We ran GGA-PBEsol on Al<sub>4</sub>GaNP<sub>4</sub> in Imm2 (+2% axial strain along [001] at fixed cross-section) and found that its average electron effective mass is 0.18 m₀.
We ran rVV10 on C<sub>10</sub>H<sub>10</sub>FeN<sub>4</sub>O<sub>10</sub> in P-1 (at p = 3 GPa) (remark: doubtful: the gap is so narrow that the bands may be inverted) and found that its average electron effective mass is 4.84 m₀.